Calculated properties

MgSe2TeZn2(010) slab [Cm], 4.2 Å thick film / DFT-LDA / electron affinity χ: 3.6 eV
ZrSnSe4 (zirconium tin selenide) [Pmn2_1], Nb_{Zr}, substituted fraction x = 1/4 / r²SCAN+D3(BJ) / substitution energy E_sub: 1.7 eV
Zr4N3 [I4/mmm] / HSE06 hybrid DFT / DOS within ~0.2 eV of E_F: 0.376 states/eV per atom
zircon (ZrSiO4) / HSE06 hybrid DFT / calculated widest gap in the density of states around E_F: 6.470 eV / calculated electronic gap between occupied and empty levels: 6.470 eV; vs measured: band gap = 6.5 eV (body-centred tetragonal, approximate experimental value)
Sc-Pt-Pd-In compound ScPtPdIn [F-43m], (110) surface plane, 6.9 Å thick film / r2SCAN meta-GGA / ⟨d_NN⟩: 2.737 Å / separation of the film's two opposite outermost atomic planes: 4.971 Å / minimum atomic pair distance r_min: 2.659 Å
BiCY3(10-10) slab [P6_3/mmc], 5.8 Å thick film / HSE06 hybrid DFT / DOS within ~0.2 eV of E_F: 0.387 states/eV per atom
NaCl-type barium polonide / DFT (PBEsol) / conduction-band effective mass: 0.34 mₑ
CsCuS (cesium copper sulfide) [Cmcm], V_{Cu}^×, calculated in a cell of 36 atoms / r2SCAN meta-GGA / max. atomic spin moment m_s: 0.097 μB
RbO3 [P21/c] / HSE06 hybrid DFT / calculated energy gap: 0.0 eV
Ca2Ga2O5 (calcium gallium oxide) [Ima2], Cd_{Ca}, substituted fraction x = 1/8 / DFT (PBEsol) / substitution energy E_sub: 4.4 eV
La-Ag-Cu compound La8AgCu2 [C2/m], (110) surface plane, 5.0 Å thick film / r2SCAN meta-GGA / DOS within ~0.2 eV of E_F: 1.647 states/eV per atom
CaCr2Se4 (calcium chromium selenide) [P2/m], V_{Se}^× (3-fold site), calculated in a cell of 28 atoms / DFT-LDA (remark: doubtful: the moment doesn't fit the electron count, so bands are partly filled on this k-mesh) / net μ_spin per cell: 25.64 μB / max. atomic spin moment m_s: 3.635 μB